At the RPBE//r²SCAN+rVV10 level, the etch step (*O)2SiF2 + HF(g) + NH3(g) → (*O)SiF3 + *OH + NH3(g) (HF breaking the Si-O back bond, with NH3 as the proton's relay) on amorphous SiO2 with 4.1 × 10¹⁴ F atoms/cm² (at the Si that starts bonded to F at 1.56, F at 1.58, O at 1.60 and O at 1.61 Å, whose 1.61 Å bond breaks, 1.45 nm² cell) (remark: r2SCAN+rVV10 missed its lab check on barriers; a barrierless path may exist; a higher saddle may lie on the way; one patch of a glass that a learned potential made; one site of one small amorphous model; the saddle covers only a later part of the step; the surface is metastable, as it has a lower form) shows a relative TS energy (separated reactants = 0) of -0.29 eV.
According to rev-vdW-DF2//r²SCAN+rVV10, the reaction [C6H15O3Si]* + Ru(tmm)(CO)3 → [C6H15O3Si]Ru(tmm)(CO)2* + CO (Ru(tmm)(CO)3 = tricarbonyl(trimethylenemethane)ruthenium) at a full inhibitor layer of trimethoxy(propyl)silane (bound by Si(nPr)(OMe)3 → SiC6H15O3* + ½ H2; 1.9 per nm²) on bare Ru(0001) (1.57 nm² cell) (remark: not checked against measurements; an unconfirmed saddle) has an E_TS − E(separated reactants) of 1.48 eV and an energy barrier with respect to the adsorbed state of 1.90 eV.
According to r²SCAN+rVV10, the reaction [C6H5N]H* + CoCp2 → [C6H5N]Co(C5H5)* + CpH (CoCp2 = bis(cyclopentadienyl)cobalt) at a full inhibitor layer of aniline (bound by aniline → C6H6N* + ½ H2; 2.0 per nm²), less one molecule per cell, on bare Co(0001) (1.47 nm² cell) (remark: not checked against measurements; a structure isn't fully relaxed; from a constrained structure, not a true saddle) has an E_TS − E(separated reactants) of 1.98 eV and an energy barrier with respect to the adsorbed state of 3.00 eV.
At the optB88-vdW//r²SCAN+rVV10 level, the reaction [C4H9O3P]H* + MoCl5 → [C4H9O3P]MoCl4* + HCl at a full inhibitor layer of butylphosphonic acid (bound by BuPO3H2 → PC4H10O3* + ½ H2; 5.9 per nm²) on bare Mo(110) (1.54 nm² cell) (remark: not checked against measurements; from a constrained structure, not a true saddle) shows an E_TS − E(separated reactants) of 3.50 eV.
At the HSE06-D3(BJ)//r²SCAN+rVV10 level, the reaction [C11H19O2]* + Ru(tmm)(CO)3 → [C11H19O2]Ru(tmm)(CO)2* + CO (Ru(tmm)(CO)3 = tricarbonyl(trimethylenemethane)ruthenium) at a full inhibitor layer of 2,2,6,6-tetramethyl-3,5-heptanedione (enol) (bound by Hthd + NH2* → C11H19O2* + NH3; 1.7 per nm²), less one molecule per cell, on a-Si3N4 surface bearing 4.3 NH2 groups and 4.3 NH groups per nm² (1.16 nm² cell) (remark: not checked against measurements; an unconfirmed saddle; its edge-sharing tetrahedra may be unusually reactive; one patch of a glass that a learned potential made; the reference layer relaxed to a lower form; the slab has a lower form) shows an E_TS − E(separated reactants) of 1.53 eV and an energy barrier with respect to the adsorbed state of 2.32 eV.
At the optB88-vdW//r²SCAN+rVV10 level, the reaction O-H* + MoO2Cl2 → O-MoO2Cl* + HCl at a full inhibitor layer of butanethiol (bound by BuSH + OH* → C4H9S* + H2O; 3.3 per nm²), less one molecule per cell, on amorphous HfO2 with 6.7 OH per nm² (1.19 nm² cell) (remark: not checked against measurements; one patch of a glass that a learned potential made) shows an E_TS − E(separated reactants) of -0.64 eV, an energy barrier with respect to the adsorbed state of 0.56 eV, a ΔE_TS = E_TS(with inhibitor) − E_TS(without inhibitor), best site on each surface of 0.33 eV, a reaction energy from the separated reactants to the adsorbed products of -0.93 eV and a ΔE_rxn (separated reactants → separated products) of -0.47 eV.
According to r²SCAN on r²SCAN+rVV10 geometries, the reaction Si-Si + HF → Si-F + H-Si of one molecule with one Si-Si bond in amorphous Si:H at 10 at.% H concentration (cell composition H12Si108) (at one 2.49 Å bond picked for a low transition state, with the attacked Si bonded to 4 Si, and the leaving Si to 4 Si at angles of 82°, 111° and 132° to the bond) (remark: barely checked against measurements; a learned potential made the glass; other bonds change too; some cells of the glass have a lower form; probably about 0.2 eV too low, to judge by coupled cluster on molecules; the highest of 2 saddles) has an energy of the transition state with respect to the separated reactants (free molecule and glass) of 0.73 eV.
At the PBE0-D3(BJ) on r²SCAN+rVV10 geometries level, the reaction P-O + NH3 → P-NH2 + H-O of one molecule with one P-O bond in BPSG with an atomic ratio B:P:Si = 3:2:14 (modeled as Si28B6P4O75) (at one 1.58 Å bond picked for a low transition state and for a low product, with the attacked P bonded to 4 O, and the leaving O to 1 P and 1 Si at an angle of 122° to the bond) (remark: barely checked against measurements; the glass is a bond-switching model; probably about 0.2 eV too low, to judge by coupled cluster on molecules) shows an energy of the transition state with respect to the separated reactants (free molecule and glass) of 1.04 eV.
According to optB88-vdW//r²SCAN+rVV10, the reaction Mo(NtBu)2(NMe2)2 → Mo(NtBu)2(NMe2)* + NMe2* (Mo(NtBu)2(NMe2)2 = bis(tert-butylimido)bis(dimethylamido)molybdenum) at a full inhibitor layer of aniline (bound by aniline → C6H6N* + ½ H2; 4.5 per nm²), less one molecule per cell, on pristine (100) surface of TiN (1.78 nm² cell) (remark: not checked against measurements; a higher saddle may lie on the way; from a constrained structure, not a true saddle; the inhibitors move aside, over an unknown barrier) has an E_TS − E(separated reactants) of 2.16 eV, an energy barrier with respect to the adsorbed state of 3.18 eV and a ΔE_TS = E_TS(with inhibitor) − E_TS(without inhibitor), best site on each surface of 4.78 eV.
At the rev-vdW-DF2 on r²SCAN+rVV10 geometries level, the reaction Mg-O + H2O → Mg-OH + H-O of one molecule with one Mg-O bond in amorphous MgAl2O4 network (at one 2.14 Å bond picked for a low product, with the attacked Mg bonded to 5 O, and the leaving O to 2 Al and 2 Mg at angles of 106°, 116° and 130° to the bond) (remark: barely checked against measurements; a learned potential made the glass; other bonds change too; probably about 0.2 eV too low, to judge by coupled cluster on molecules; the search is unsure in glasses with a metal; includes a lasting rearrangement of the glass) shows an energy of the transition state with respect to the separated reactants (free molecule and glass) of 0.05 eV.
According to HSE06-D3(BJ)//r²SCAN+rVV10, the reaction [C4H7O2]* + MoCl5 → Cl* + [C4H7O2]MoCl4* at a full inhibitor layer of butanoic acid (bound by nPrCOOH + OH* → C4H7O2* + H2O; 4.5 per nm²), less one molecule per cell, on non-crystalline Al2O3 with 7.2 surface OH groups per square nanometer (1.11 nm² cell) (remark: not checked against measurements; an unconfirmed saddle; its electronic state is in doubt; one patch of a glass that a learned potential made; the reference layer relaxed to a lower form; the slab has a lower form) has an E_TS − E(separated reactants) of 0.74 eV and an energy barrier with respect to the adsorbed state of 2.22 eV.
According to r²SCAN+rVV10, the reaction Ru(tmm)(CO)3 → C7H5O3Ru* + H* (by C-H scission; Ru(tmm)(CO)3 = tricarbonyl(trimethylenemethane)ruthenium) on clean (110) surface of tungsten (1.13 nm² cell) (remark: this method missed its lab check on barriers) has an E_TS − E(separated reactants) of -5.78 eV.
According to rev-vdW-DF2 on r²SCAN+rVV10 geometries, the reaction Si-CH3 + H2S → Si-SH + CH4 of one molecule with one Si-CH3 bond in organosilicate glass (SiCOH) with two methyl groups to three Si (modelled as Si27C18O45H54) (lowest found in a search over such bonds) (remark: barely checked against measurements; the glass is a bond-switching model; probably about 0.2 eV too low, to judge by coupled cluster on molecules) has an energy of the transition state with respect to the separated reactants (free molecule and glass) of 1.97 eV.
According to r²SCAN+rVV10, the reaction Si-C + HF → Si-F + H-C of one molecule with one Si-C bond in a-SiCN:H with 39 at.% H (modeled as Si36N22C28H54) (at one 1.85 Å bond picked as typical, with the attacked Si bonded to 1 H, 1 N and 2 C, and the leaving C to 1 H and 3 Si at angles of 106°, 110° and 116° to the bond) (remark: barely checked against measurements; the glass is a bond-switching model; probably about 0.2 eV too low, to judge by coupled cluster on molecules) has an energy of the transition state with respect to the separated reactants (free molecule and glass) of 1.71 eV and an energy barrier relative to the most stable pre-reaction complex at the bond of 2.42 eV.
At the PBE0-D3(BJ) on r²SCAN+rVV10 geometries level, the reaction Si-F + HF → Si-F + HF of one molecule with one Si-F bond in fluorine-doped silicate glass (SiOF) with 7 at% F (Si36F8O68 supercell) (lowest found in a search over such bonds) (remark: barely checked against measurements; the glass is a bond-switching model; probably about 0.2 eV too low, to judge by coupled cluster on molecules) shows an energy of the transition state with respect to the separated reactants (free molecule and glass) of 1.17 eV.
According to HSE06-D3(BJ)//r²SCAN+rVV10, the reaction O-H* + Ru(tmm)(CO)3 → O-Ru(CO)3(tmm·H)* (Ru(tmm)(CO)3 = tricarbonyl(trimethylenemethane)ruthenium) at a full inhibitor layer of (dimethylamino)trimethylsilane (bound by SiMe3(NMe2) + H* → SiC3H9* + C2H7N; 2.8 per nm²), less one molecule per cell, on Cu2O(100) with 5.6 bridging OH/nm² (model of native copper oxide) (1.43 nm² cell) (remark: not checked against measurements) has an E_TS − E(separated reactants) of 0.67 eV, an energy barrier with respect to the adsorbed state of 1.49 eV, a ΔE_TS = E_TS(with inhibitor) − E_TS(without inhibitor), best site on each surface of 0.36 eV and a reaction energy from the separated reactants to the adsorbed products of 0.19 eV.
At the r²SCAN+rVV10 level, the reaction Si-C + H2O → Si-OH + H-C of one molecule with one Si-C bond in a-SiC:H with 42 at.% H (modeled as Si40C44H60) (at one 1.91 Å bond picked for a low product, with the attacked Si bonded to 1 H and 3 C, and the leaving C to 1 H and 3 Si at angles of 101°, 103° and 131° to the bond) (remark: barely checked against measurements; the glass is a bond-switching model; probably about 0.2 eV too low, to judge by coupled cluster on molecules) shows an energy of the transition state with respect to the separated reactants (free molecule and glass) of 1.21 eV and an energy barrier relative to the most stable pre-reaction complex at the bond of 1.42 eV.
At the optB88-vdW//r²SCAN+rVV10 level, the reaction Mo(C6H6)2 → Mo(C6H6)* + C6H6 on hydroxylated m-ZrO2(-111) with 4.5 bridging OH/nm² (1.33 nm² cell) (remark: r2SCAN+rVV10 missed its lab check on barriers; a lower path may exist; a structure isn't fully relaxed; from a constrained structure, not a true saddle) shows an E_TS − E(separated reactants) of 1.18 eV.
At the PBE0-D3(BJ) on r²SCAN+rVV10 geometries level, the reaction Hf-O + H2O → Hf-OH + H-O of one molecule with one Hf-O bond in amorphous Hf2Si2O5N2 network (at one 2.36 Å bond picked as typical, with the attacked Hf bonded to 6 O and 1 N, and the leaving O to 3 Hf at angles of 91° and 124° to the bond) (remark: barely checked against measurements; a learned potential made the glass; other bonds change too; probably about 0.2 eV too low, to judge by coupled cluster on molecules; the search is unsure in glasses with a metal) shows an energy of the transition state with respect to the separated reactants (free molecule and glass) of 0.97 eV and an energy barrier relative to the most stable pre-reaction complex at the bond of 1.23 eV.
At the rev-vdW-DF2//r²SCAN+rVV10 level, the reaction HfCp2Cl2 → Hf(C5H5)2Cl* + Cl* (HfCp2Cl2 = dichlorobis(cyclopentadienyl)hafnium) on clean (111) surface of platinum (1.07 nm² cell) (remark: r2SCAN+rVV10 missed its lab check on barriers; its electronic state is in doubt; the saddle covers only part of the step; the saddle may be that of another motion) shows an E_TS − E(separated reactants) of -0.90 eV.
At the RPBE//r²SCAN+rVV10 level, the reaction NH3(g) → NH2* + H* (dissociative adsorption; NH2 goes to the Si adatom and H to the Si rest atom) at an adatom and the nearest rest atom (bare Si and bare Si) on clean Si(111)-2×2 with adatoms (1.54 nm² cell) (remark: r2SCAN+rVV10 missed its lab check on barriers; a spin crossing wasn't calculated) shows a relative energy of the TS (separated reactants = 0) of 0.16 eV and an E_a,rev of 1.76 eV.
According to PBE0-D3(BJ) on r²SCAN+rVV10 geometries, the reaction Hf-O + HCl → Hf-Cl + H-O of one molecule with one Hf-O bond in amorphous HfSiO4 (mean over 2 typical bonds) (remark: barely checked against measurements; a learned potential made the glass; probably about 0.2 eV too low, to judge by coupled cluster on molecules; the search is unsure in glasses with a metal; many such bonds gave no path; the molecule may have easier ways to react; at some sites the attacked bond doesn't fully break) has an energy of the transition state with respect to the separated reactants (free molecule and glass) of 0.75 eV.
At the optB88-vdW//r²SCAN+rVV10 level, the reaction [C6H5S]* + Ru(tmm)(CO)3 → [C6H5S]Ru(tmm)(CO)2* + CO (Ru(tmm)(CO)3 = tricarbonyl(trimethylenemethane)ruthenium) at a full inhibitor layer of benzenethiol (bound by PhSH → C6H5S* + ½ H2; 5.4 per nm²), less one molecule per cell, on clean (111) surface of copper (1.48 nm² cell) (remark: not checked against measurements; a lower path may exist; from a constrained structure, not a true saddle) shows an E_TS − E(separated reactants) of 4.26 eV and an energy barrier with respect to the adsorbed state of 4.81 eV.
At the r²SCAN+rVV10 level, the reaction Si-C + HF → Si-F + H-C of one molecule with one Si-C bond in amorphous Si40O40N18C10H14 cell representing SiOCN with 11 at.% H (at one 1.86 Å bond picked as typical, with the attacked Si bonded to 2 O, 1 N and 1 C, and the leaving C to 2 H and 2 Si at angles of 109°, 110° and 112° to the bond) (remark: barely checked against measurements; the glass is a bond-switching model; probably about 0.2 eV too low, to judge by coupled cluster on molecules) shows an energy of the transition state with respect to the separated reactants (free molecule and glass) of 1.30 eV and an energy barrier relative to the most stable pre-reaction complex at the bond of 1.54 eV.